Within LAK on r2SCAN geometries, an O atom (bonded to 3 In; to 4 In without the defect; 3.06 Å from the defect) at interstitial H (charge -1; as a hydroxyl; nearest metals In at 2.6 Å, In at 2.6 Å, In at 2.7 Å, In at 2.7 Å and In at 3.1 Å) in amorphous In-Ga oxide (In:Ga = 3:1) (remark: such values missed their lab check; a learned potential made the glass; metals trap two of the electrons, and in HSE06 such forms are almost never as stable as charge +1; includes a lasting rearrangement of the glass) is found to have a ¹⁷O NMR quadrupolar coupling parameter C_Q of 4.83 MHz.
An O atom (bonded to 3 In; 2.81 Å from the defect) at interstitial H (charge -1; as H on metal; nearest metals Zn at 1.7 Å, In at 2.0 Å, Zn at 2.5 Å, Zn at 3.2 Å and In at 3.3 Å) in amorphous oxide of In and Zn in the atomic ratio 5:1 was studied in HSE06 on r2SCAN geometries (remark: such values missed their lab check; a learned potential made the glass; usually not the lowest form at this charge), where its ¹⁷O NMR quadrupolar coupling parameter C_Q equals 4.89 MHz.
Within HSE06 on r2SCAN geometries, an O atom (bonded to 3 Ga; 3.87 Å from the defect) at interstitial H (charge -1; as a hydroxyl; nearest metals Zn at 2.3 Å, Ga at 2.4 Å, Ga at 2.5 Å, Zn at 2.6 Å and Ga at 3.3 Å) in amorphous oxide of Ga and Zn in the atomic ratio 2:1 (remark: such values missed their lab check; a learned potential made the glass; it may ionize in a larger cell; metals trap two of the electrons) is found to have a ¹⁷O NMR quadrupolar coupling parameter C_Q of 5.07 MHz.
An O atom (bonded to 1 In and 2 Ga; 3.63 Å from the defect) at interstitial H (charge -1; as a hydroxyl; nearest metals In at 2.5 Å, In at 2.5 Å, In at 2.5 Å, Ga at 2.9 Å and Ga at 3.1 Å) in amorphous In-Ga oxide (In:Ga = 1:2) was studied in r²SCAN (remark: such values missed their lab check; a learned potential made the glass; metals trap two of the electrons, and in HSE06 such forms are almost never as stable as charge +1; includes a lasting rearrangement of the glass), where its ¹⁷O NMR quadrupolar coupling parameter C_Q equals -3.52 MHz and its quadrupole asymmetry parameter η equals 0.34.
Within HSE06 on r2SCAN geometries, an O atom (neighbours Ga at 1.80 Å (which has 4 O), In at 2.09 Å (5 O), In at 2.15 Å (5 O); 3.24 Å from the defect) at an O vacancy (charge +2; the missing O was bonded to 2 Ga and 1 Zn; nearest metals Ga at 1.7 Å, Ga at 2.3 Å, Zn at 2.5 Å, Ga at 3.4 Å and Zn at 3.7 Å) in amorphous In-Ga-Zn oxide (In:Ga:Zn = 2:3:1) (remark: such values missed their lab check; a learned potential made the glass; includes a lasting rearrangement of the glass) is found to have a ¹⁷O NMR quadrupolar coupling parameter C_Q of 5.31 MHz and a quadrupole asymmetry parameter η of 0.72.
Within HSE06 on r2SCAN geometries, an O atom (bonded to 3 In and 1 Ga; to 2 In and 1 Zn without the defect; 3.96 Å from the defect) at an O vacancy (charge +2; the missing O was bonded to 1 In and 2 Ga; nearest metals In at 1.9 Å, Ga at 2.2 Å, Ga at 2.7 Å, Ga at 3.4 Å and Ga at 3.5 Å) in amorphous phase of In-Ga-Zn-O with 3:2:1 cation stoichiometry (remark: such values missed their lab check; a learned potential made the glass; includes a lasting rearrangement of the glass; the sign means little, as η is near 1) is found to have a ¹⁷O NMR quadrupolar coupling parameter C_Q of 2.22 MHz.
Within HSE06 on r2SCAN geometries, an O atom (bonded to 3 Ga; 2.90 Å from the defect) at interstitial H (charge -1; as a hydroxyl; nearest metals Zn at 2.3 Å, Ga at 2.3 Å, Ga at 2.4 Å, Ga at 2.7 Å and Ga at 3.0 Å) in amorphous Ga-Zn oxide (Ga:Zn = 5:1) (remark: such values missed their lab check; a learned potential made the glass; metals trap two of the electrons; includes a lasting rearrangement of the glass) is found to have a ¹⁷O NMR quadrupolar coupling parameter C_Q of 6.18 MHz.
An O atom (bonded to 2 In and 2 Zn; 2.97 Å from the defect) at interstitial H (charge -1; as H on metal; nearest metals Zn at 1.6 Å, Zn at 1.7 Å, In at 2.9 Å, In at 3.3 Å and Zn at 3.6 Å) in amorphous oxide of In and Zn in the atomic ratio 2:1 was studied in LAK on r2SCAN geometries (remark: such values missed their lab check; a learned potential made the glass; usually not the lowest form at this charge; includes a lasting rearrangement of the glass), where its ¹⁷O NMR quadrupolar coupling parameter C_Q equals 1.49 MHz.
Within HSE06 on r2SCAN geometries, an O atom (bonded to 1 In and 3 Zn; 2.78 Å from the defect) at an O vacancy holding two H (charge 0; as two H on metals; the missing O was bonded to 2 In and 2 Zn; nearest metals Zn at 1.9 Å, In at 2.4 Å, Zn at 2.6 Å, In at 2.8 Å and Zn at 3.0 Å) in amorphous oxide of In and Zn in the atomic ratio 1:2 (remark: such values missed their lab check; a learned potential made the glass) is found to have a ¹⁷O NMR quadrupolar coupling parameter C_Q of 1.51 MHz.
Within r²SCAN, an O atom (bonded to 1 In, 1 Ga and 2 Zn; 2.49 Å from the defect) at an O vacancy holding one H (charge +1; as H on metal; the missing O was bonded to 3 In; nearest metals In at 2.0 Å, In at 2.1 Å, In at 2.3 Å, Zn at 2.8 Å and Ga at 3.3 Å) in amorphous phase of In-Ga-Zn-O with 3:1:1 cation stoichiometry (remark: such values missed their lab check; a learned potential made the glass; includes a lasting rearrangement of the glass) is found to have a ¹⁷O NMR quadrupolar coupling parameter C_Q of 2.57 MHz and a quadrupole asymmetry parameter η of 0.45.
An O atom (bonded to 2 Ga and 2 Zn at 1.89 to 2.14 Å) in amorphous oxide of Ga and Zn in the atomic ratio 1:1 (quenched sample no. 7, free of defects) was studied in r2SCAN with semicore states (remark: such values missed their lab check; a learned potential made the glass), where its ¹⁷O NMR quadrupolar coupling parameter C_Q equals -3.37 MHz.
An O atom (bonded to 2 In and 1 Ga; to 2 In and 2 Ga without the defect; 2.38 Å from the defect) at an O vacancy holding one H (charge +1; as H on metal; the missing O was bonded to 3 Ga; nearest metals Ga at 2.0 Å, Ga at 2.1 Å, Ga at 2.2 Å, In at 3.5 Å and In at 3.7 Å) in amorphous oxide of In and Ga in the atomic ratio 1:5 was studied in r²SCAN (remark: such values missed their lab check; a learned potential made the glass), where its ¹⁷O NMR quadrupolar coupling parameter C_Q equals -5.47 MHz and its quadrupole asymmetry parameter η equals 0.57.
Within r²SCAN, an O atom (bonded to 2 In and 1 Zn; 3.47 Å from the defect) at an O vacancy holding one H (charge -1; as H on metal; the missing O was bonded to 3 In and 1 Zn; nearest metals Zn at 1.7 Å, In at 1.9 Å, In at 2.7 Å, Zn at 3.1 Å and In at 3.2 Å) in amorphous phase of In-Ga-Zn-O with 5:1:6 cation stoichiometry (remark: such values missed their lab check; a learned potential made the glass; metals trap two of the electrons, and in HSE06 such forms are almost never as stable as charge +1) is found to have a ¹⁷O NMR quadrupolar coupling parameter C_Q of 4.01 MHz and a quadrupole asymmetry parameter η of 0.36.
Within r²SCAN, an O atom (bonded to 3 Ga and 1 Zn; 3.10 Å from the defect) at interstitial H (charge +1; as a hydroxyl; nearest metals Ga at 2.4 Å, Ga at 2.5 Å, Zn at 2.9 Å, In at 3.1 Å and Ga at 3.2 Å) in amorphous In-Ga-Zn oxide (In:Ga:Zn = 1:2:1) (remark: such values missed their lab check; a learned potential made the glass) is found to have a ¹⁷O NMR quadrupolar coupling parameter C_Q of -2.37 MHz and a quadrupole asymmetry parameter η of 0.23.
Within r²SCAN, an O atom (bonded to 2 Ga and 1 Zn; 3.31 Å from the defect) at an O vacancy holding two H (charge +2; as one H on metal and a hydroxyl; the missing O was bonded to 2 Ga and 1 Zn; nearest metals Ga at 1.9 Å, Ga at 2.2 Å, Zn at 2.6 Å, Ga at 3.0 Å and Ga at 3.6 Å) in amorphous In-Ga-Zn oxide (In:Ga:Zn = 1:4:1) (remark: such values missed their lab check; a learned potential made the glass) is found to have a ¹⁷O NMR quadrupolar coupling parameter C_Q of 3.38 MHz and a quadrupole asymmetry parameter η of 0.40.
An O atom (bonded to 2 In and 2 Zn; 3.84 Å from the defect) at an O vacancy holding one H (charge +1; as H on metal; the missing O was bonded to 3 In and 1 Zn; nearest metals In at 2.0 Å, In at 2.3 Å, Zn at 2.6 Å, In at 2.7 Å and In at 3.6 Å) in amorphous In-Zn oxide (In:Zn = 1:3) was studied in LAK on r2SCAN geometries (remark: such values missed their lab check; a learned potential made the glass), where its ¹⁷O NMR quadrupolar coupling parameter C_Q equals 1.66 MHz.
An O atom (bonded to 4 Zn; 3.00 Å from the defect) at an O vacancy (charge 0; the missing O was bonded to 4 Zn; nearest metals Zn at 1.5 Å, Zn at 1.8 Å, Zn at 1.9 Å, Zn at 2.5 Å and Zn at 3.3 Å) in amorphous oxide of Ga and Zn in the atomic ratio 1:5 was studied in HSE06 on r2SCAN geometries (remark: such values missed their lab check; a learned potential made the glass), where its ¹⁷O NMR quadrupolar coupling parameter C_Q equals -2.17 MHz.
An O atom (bonded to 3 In and 1 Ga; 3.69 Å from the defect) at interstitial H (charge +1; as a hydroxyl; nearest metals Zn at 2.5 Å, In at 2.5 Å, Ga at 2.7 Å, In at 2.7 Å and In at 2.9 Å) in amorphous phase of In-Ga-Zn-O with 2:1:1 cation stoichiometry was studied in r²SCAN (remark: such values missed their lab check; a learned potential made the glass; includes a lasting rearrangement of the glass), where its ¹⁷O NMR quadrupolar coupling parameter C_Q equals 2.02 MHz and its quadrupole asymmetry parameter η equals 0.83.
An O atom (bonded to 2 In and 2 Zn; 2.63 Å from the defect) at an O vacancy holding two H (charge +2; as one H on metal and a hydroxyl; the missing O was bonded to 2 In and 2 Zn; nearest metals In at 2.1 Å, In at 2.1 Å, Zn at 2.2 Å, Zn at 2.5 Å and Ga at 3.4 Å) in amorphous InGaZnO4 generated with a cooling rate of 3 K/ps was studied in LAK on r2SCAN geometries (remark: such values missed their lab check; a learned potential made the glass; the sign means little, as η is near 1), where its ¹⁷O NMR quadrupolar coupling parameter C_Q equals 1.54 MHz.
An O atom (bonded to 3 Ga; 3.01 Å from the defect) at interstitial H (charge -1; as a hydroxyl; nearest metals Ga at 2.3 Å, Ga at 2.3 Å, Ga at 2.4 Å, Ga at 2.5 Å and Ga at 2.9 Å) in amorphous Ga2O3 was studied in r²SCAN (remark: such values missed their lab check; a learned potential made the glass; metals trap two of the electrons; includes a lasting rearrangement of the glass), where its ¹⁷O NMR quadrupolar coupling parameter C_Q equals 6.02 MHz and its quadrupole asymmetry parameter η equals 0.22.
An O atom (bonded to 1 Ga and 3 Zn; 3.88 Å from the defect) at two interstitial H from a split H2 (charge 0; as one H on metal and a hydroxyl; the metals nearest to either H are Zn at 1.7 Å, Zn at 1.8 Å, Zn at 2.2 Å, In at 2.6 Å and In at 2.8 Å) in amorphous phase of In-Ga-Zn-O with 2:1:3 cation stoichiometry was studied in r²SCAN (remark: such values missed their lab check; a learned potential made the glass), where its ¹⁷O NMR quadrupolar coupling parameter C_Q equals -1.51 MHz and its quadrupole asymmetry parameter η equals 0.26.
Within LAK on r2SCAN geometries, an O atom (bonded to 1 Ga and 2 Zn; 3.29 Å from the defect) at an O vacancy (charge 0; the missing O was bonded to 1 Ga and 2 Zn; nearest metals Zn at 1.6 Å, Ga at 1.6 Å, Zn at 2.1 Å, Zn at 3.3 Å and Ga at 3.3 Å) in amorphous phase of In-Ga-Zn-O with 1:1:2 cation stoichiometry (remark: such values missed their lab check; a learned potential made the glass; includes a lasting rearrangement of the glass) is found to have a ¹⁷O NMR quadrupolar coupling parameter C_Q of 4.45 MHz.
An O atom (bonded to 2 In and 2 Ga; 3.94 Å from the defect) at interstitial H (charge +1; as a hydroxyl; nearest metals Ga at 2.5 Å, In at 2.6 Å, Ga at 2.6 Å, Ga at 2.7 Å and In at 2.8 Å) in amorphous oxide of In and Ga in the atomic ratio 1:1 was studied in HSE06 on r2SCAN geometries (remark: such values missed their lab check; a learned potential made the glass; includes a lasting rearrangement of the glass), where its ¹⁷O NMR quadrupolar coupling parameter C_Q equals -3.34 MHz.
An O atom (bonded to 4 In; 3.82 Å from the defect) at interstitial H (charge +1; as a hydroxyl; nearest metals In at 2.7 Å, In at 2.7 Å, In at 2.7 Å, In at 3.2 Å and In at 3.8 Å) in amorphous-phase In2O3 was studied in r²SCAN (remark: such values missed their lab check; a learned potential made the glass; the structure isn't a minimum in HSE06), where its ¹⁷O NMR quadrupolar coupling parameter C_Q equals 2.26 MHz and its quadrupole asymmetry parameter η equals 0.25.
Within r2SCAN with semicore states, an O atom (bonded to 2 In and 2 Ga at 1.93 to 2.46 Å) in amorphous In-Ga oxide (In:Ga = 2:1) (defect-free, quenched sample 6) (remark: such values missed their lab check; a learned potential made the glass) is found to have a ¹⁷O NMR quadrupolar coupling parameter C_Q of -4.42 MHz.
An O atom (bonded to 3 In and 1 Ga at 1.89 to 2.54 Å) in amorphous phase of In-Ga-Zn-O with 4:1:1 cation stoichiometry (quenched sample no. 6, free of defects) was studied in LAK on r2SCAN geometries (remark: such values missed their lab check; a learned potential made the glass), where its ¹⁷O NMR quadrupolar coupling parameter C_Q equals -3.05 MHz.
An O atom (bonded to 2 Ga and 2 Zn; 3.12 Å from the defect) at an O vacancy (charge 0; the missing O was bonded to 2 Ga and 2 Zn; nearest metals Ga at 1.5 Å, Zn at 1.5 Å, Ga at 1.9 Å, Zn at 2.9 Å and Ga at 3.5 Å) in amorphous oxide of Ga and Zn in the atomic ratio 1:2 was studied in HSE06 on r2SCAN geometries (remark: such values missed their lab check; a learned potential made the glass), where its ¹⁷O NMR quadrupolar coupling parameter C_Q equals -2.22 MHz.
An O atom (neighbours Zn at 1.97 Å (which has 4 O), In at 2.09 Å (4 O), In at 2.16 Å (6 O), Zn at 2.23 Å (4 O); 2.84 Å from the defect) at an O vacancy (charge 0; the missing O was bonded to 3 In; nearest metals In at 2.0 Å, In at 2.3 Å, In at 2.6 Å, Zn at 3.2 Å and Zn at 3.3 Å) in amorphous oxide of In and Zn in the atomic ratio 1:1 was studied in LAK on r2SCAN geometries (remark: such values missed their lab check; a learned potential made the glass; it may ionize in a larger cell), where its ¹⁷O NMR quadrupolar coupling parameter C_Q equals 2.94 MHz and its quadrupole asymmetry parameter η equals 0.70.
An O atom (of a hydroxyl; neighbours Ga at 1.87 Å (which has 4 O), In at 2.20 Å (5 O); H at 0.975 Å; 0.97 Å from the defect) at interstitial H (charge +1; as a hydroxyl; nearest metals Ga at 2.4 Å, In at 2.6 Å, Ga at 2.7 Å, Zn at 2.9 Å and Ga at 3.2 Å) in amorphous In-Ga-Zn oxide (In:Ga:Zn = 1:3:2) was studied in HSE06 on r2SCAN geometries (remark: such values missed their lab check; a learned potential made the glass), where its ¹⁷O NMR quadrupolar coupling parameter C_Q equals -6.28 MHz and its quadrupole asymmetry parameter η equals 0.82.
An O atom (bonded to 3 In and 1 Zn; 3.78 Å from the defect) at interstitial H (charge -1; as H on metal; nearest metals In at 1.9 Å, In at 2.2 Å, Ga at 2.9 Å, Zn at 2.9 Å and In at 3.1 Å) in amorphous phase of In-Ga-Zn-O with 10:1:1 cation stoichiometry was studied in HSE06 on r2SCAN geometries (remark: such values missed their lab check; a learned potential made the glass; usually not the lowest form at this charge), where its ¹⁷O NMR quadrupolar coupling parameter C_Q equals 2.76 MHz.